First-principles data

PBEsol on HSE06 geometries gives a lead dopant on a zinc site (Pb_{Zn}) in wurtzite ZnO (charge +1, spin 1/2, about C3v symmetry, nucleus: Zn with 4 O at 1.95 to 2.00 Å, 3.32 Å from the atom with the most spin, mean of 3 alike) a quadrupole coupling eQVzz/h of ⁶⁷Zn of 9.87 MHz and a net spin on the atom (in its Voronoi cell) of 0.002 electrons.